Crystal & Symmetry & Case & Functional & Result \\
\hline
InGa3AsBi3 & Amm2 & - & MACE-MPA-0 (machine-learned potential) & ΔHf -0.05 eV per atom \\
In2Ga3P2As3 & Imm2 & -2% biaxial strain in the (001) plane & optB88-vdW & volume per atom 24.7 Å3/atom \\
Au2AgZn & P4/mmm & at 6 GPa & r2SCAN+rVV10 & average DOS within approximately ±0.2 eV of the Fermi level 0.248 states/eV per atom; average Fermi velocity 11.28 10⁵ m/s \\
SrMgCu2Zn2 & P-3m1 & - & HSE06 & ΔHf -0.16 eV per atom \\